DFT-HSE06 gives rhombohedral Be4GeSi2BC3N (space group No. 160) a theoretical E_gap of 0.8 eV.
ensemble Monte Carlo (on r2SCAN's valleys corrected by HSE06) gives tetragonal CaB2C2 (space group No. 140) (bands: hse06, direction: fastest, kelvin: 300, field: 100, length: 50) (remark: with couplings borrowed from higher states, still rising where the simulation ends) a peak drift velocity v_p of electrons of 1.72 10⁷ cm/s.